one Mg atom on free-standing monolayer 1T-HfS2 with one S vacancy in the upper face / RPBE on r2SCAN+rVV10 geometries (remark: the same calculation in r2SCAN+rVV10 missed its lab check; may not be converged) / transition-state energy for penetration relative to the free atom: 1.74 eV / transition-state energy for passing through the sheet, relative to an adatom on the pristine sheet: 2.69 eV
clean Ru(0001) surface, reaction [C2H5S]* + HfCl4 → Cl* + [C2H5S]HfCl3 at a full inhibitor layer of ethanethiol (bound by EtSH → C2H5S* + ½ H2; 6.3 per nm²), less one molecule per cell,, lateral cell area 1.57 nm², under 10 Pa of gas / transition-state theory on r2SCAN+rVV10 (remark: not checked against measurements; no saddle was found; the products lie above the transition state; with estimated vibrations) / log10 of the reactive sticking coefficient at 250 °C: -11.1